Computed values

Compound & Symmetry & Functional & Elastic shear modulus [GPa] & Modulus of elasticity in tension [GPa] \\
\hline
ScLi$_3$O$_3$ & P$\bar{3}$1m & DFT (r2SCAN) & 78 & 189 \\
Ga$_2$PdLa & Cmcm & DFT (r2SCAN) & 35 & 93 \\
CeHfF7 & P21 & DFT (r2SCAN) & 25 & 63 \\
Be$_3$EuO$_4$ & P$\bar{6}$2c & DFT (PBE) & 79.6 & 200 \\